compound; space group; system; method; remark; computed Eg [eV]
BiN2F5; Immm; +3% biaxial strain in the (100) plane, other dimensions held; HSE06+D3; -; 4.50
Cd2Zn2Se3Te; C2; +1% biaxial strain in the (001) plane; GW (G0W0 from r²SCAN); -; 1.64
Cd4ZnS5; R3m, #160; +2.4% biaxial strain parallel to (0001); mBJ; -; 2.60
SrCa2Cr3Ni3P6; F222, #22; at p = 3 GPa; HSE; -; 0.00
In3GaAs3Sb; P4/mmm, #123; -; GGA-PBEsol; -; 0.00
CaNi2Sb2; I4/mmm, #139; -; r²SCAN+SOC; -; 0.00
Sr2RuMnO6; I4/m, #87; -; r²SCAN; not the ground state; 0.00
MnFe4Pt3; Pm; +2% biaxial strain in the (001) plane; rMS-RPBEl; -; 0.00
TaRuCoCu; Pmmm; -; HISS; -; 0.00
MnRhCoGe; F-43m, #216; uniaxially strained by -2% along [111]; HSE; -; 0.00
CoNi3; P-6m2, #187; +1.5% biaxial strain in (0001), no Poisson relaxation; HSE; -; 0.00
lead zirconate; Amm2, #38; [100]–[010] shear strain: +1.5%; QSGW; -; 4.37
Sr4Sb2S; I4/mmm; -; DFT-LDA; -; 0.84
Ba2MgSO6; Fm-3m, #225; with the lattice vectors of Sr2MgSO6; HSE06@PBE; -; 4.29
Ti6Co4Si3Ge3; Amm2, #38; -; HSE; -; 0.00
TiRhAgAl; I-4m2; -; GGA-PBEsol; -; 0.00